DFT results

compound, space group, system, theory, remark, result
beta-silicon nitride, -, "v_N, on the N site with 3 Si neighbours at a mean 1.74 Å, net spin 0 μB at charge -1 and 1 μB at charge -2, in a metastable form at charge -2", DD-r²SCAN, "such barriers missed their lab check, and real ones can be far lower", electron capture barrier from Marcus theory (initial charge state -1) 0.06 eV
4H-silicon carbide, "P6_3mc, no. 186", "Pt_Si, on the hexagonal site of Si, net spin 3 μB at charge -1 and 2 μB at charge -2", HISS, "such barriers missed their lab check, and real ones can be far lower", electron capture barrier from Marcus theory (initial charge state -1) 0.14 eV
monoclinic hafnium oxide, -, "Co_i, net spin 2 μB at charge +1 and 1 μB at charge 0, in a metastable form at charge +1", DFT (r2SCAN), "the host also self-traps holes; such barriers missed their lab check, and real ones can be far lower", "Marcus hole-capture barrier, q = 0 1.02 eV"
α-Al2O3, R-3c, "Hf on Al's site, net spin 0 μB at charge +1 and 1 μB at charge 0", DFT (r2SCAN), "such barriers missed their lab check, and real ones can be far lower", electron capture barrier from Marcus theory (initial charge state +1) 0.00 eV
zinc-blende indium phosphide, "F-43m, no. 216", "Li_In, net spin 0 μB at charge 0 and 1 μB at charge -1", HISS, "one vibration describes it poorly; from an extrapolated curve; such barriers missed their lab check, and real ones can be far lower", "electron capture barrier from Marcus theory (initial charge state 0) 0.00 eV; classical activation energy for hole capture at charge -1, from the CC diagram 0.73 eV; Marcus hole-capture barrier, q = -1 0.34 eV"
diamond cubic Si, Fd-3m, "Sc on Si's site, net spin 1 μB at charge 0 and 0 μB at charge -1", hybrid DFT (HSE06), "other motions may carry the capture; from an extrapolated curve; such barriers missed their lab check, and real ones can be far lower", electron capture barrier from Marcus theory (initial charge state 0) 0.33 eV
monoclinic zirconia, "P2_1/c, no. 14", "Ru_Zr, net spin 2 μB at charge 0 and 1 μB at charge -1", HISS, "the host also self-traps holes; such barriers missed their lab check, and real ones can be far lower", "Marcus hole-capture barrier, q = -1 1.28 eV"
bixbyite indium oxide, "Ia-3, no. 206", "v_In, on the In site with 6 O neighbours at a mean 2.19 Å, net spin 1 μB at charge 0 and 0 μB at charge -1", DD-r²SCAN, "one charge is never the lowest (negative U); the host also self-traps holes; such barriers missed their lab check, and real ones can be far lower", "Marcus hole-capture barrier, q = -1 0.19 eV"
diamond-cubic germanium, -, "v_Ge-H_i associate, net spin 1 μB at charge -2 and 0 μB at charge -3", DFT (r2SCAN), "less sure for a partly filled level; other motions may carry the capture; one charge would lose its carrier to a band; depends on the cell's size; such barriers missed their lab check, and real ones can be far lower", "Marcus hole-capture barrier, q = -3 1.30 eV"
wurtzite GaN, P63mc, "interstitial W, net spin 0 μB at charge +6 and 1 μB at charge +5, in a metastable form at charge +5", DD-r²SCAN, "the same atoms are lower as another defect; an unsure charge correction; such barriers missed their lab check, and real ones can be far lower", "electron capture barrier from Marcus theory (initial charge state +6) 1.89 eV; classical activation energy for hole capture at charge +5, from the CC diagram 0.03 eV; Marcus hole-capture barrier, q = +5 0.03 eV"
low quartz (silica), -, "Au_i, net spin 0 μB at charge +1 and 1 μB at charge 0", hybrid DFT (HSE06), "one charge is never the lowest (negative U); such barriers missed their lab check, and real ones can be far lower", "electron capture barrier from Marcus theory (initial charge state +1) 0.09 eV; Marcus hole-capture barrier, q = 0 1.48 eV"
cubic gallium arsenide, -, "P_Ga, net spin 0 μB at charge +2 and 1 μB at charge +1", hybrid DFT (HSE06), "such barriers missed their lab check, and real ones can be far lower", "electron capture barrier from Marcus theory (initial charge state +2) 0.25 eV; classical activation energy for hole capture at charge +1, from the CC diagram 0.40 eV; Marcus hole-capture barrier, q = +1 0.37 eV"
beta-gallium oxide, -, "Te_O, on the O site with 3 Ga neighbours at a mean 1.91 Å, net spin 0 μB at charge +2 and 1 μB at charge +1", hybrid DFT (HSE06), "a lower electronic state was found; one charge is never the lowest (negative U); one vibration describes it poorly; such barriers missed their lab check, and real ones can be far lower", electron capture barrier from Marcus theory (initial charge state +2) 0.00 eV
hexagonal lanthanum oxide, -, "H_i, net spin 1 μB at charge 0 and 0 μB at charge -1, in a metastable form at charge 0", DD-r²SCAN, "one charge is never the lowest (negative U); the host also self-traps holes; such barriers missed their lab check, and real ones can be far lower", "Marcus hole-capture barrier, q = -1 0.17 eV"
zinc-blende ZnS, "F-43m, no. 216", "Sn_Zn, net spin 0 μB at charge +2 and 1 μB at charge +1", DFT (r2SCAN), "such barriers missed their lab check, and real ones can be far lower", "electron capture barrier from Marcus theory (initial charge state +2) 0.35 eV; classical activation energy for hole capture at charge +1, from the CC diagram 0.09 eV; Marcus hole-capture barrier, q = +1 0.06 eV"
wurtzite AlN, P63mc, "Cd on Al's site, net spin 1 μB at charge 0 and 0 μB at charge -1", hybrid DFT (HSE06), "such barriers missed their lab check, and real ones can be far lower", "Marcus hole-capture barrier, q = -1 0.08 eV"